First-principles data

Er₃RhB₄ (P6̄m2); r2SCAN; shear modulus G: 97 GPa; E: 238 GPa
CuMn₂CrO₆ (C2/m); r2SCAN; shear modulus G: 34 GPa; E: 91 GPa
Cs₂SiSe₃ (C2/m); r2SCAN+rVV10; shear modulus G: 7 GPa; E: 19 GPa
NaSiB₃ (R3̄m); r2SCAN; shear modulus G: 74 GPa; E: 182 GPa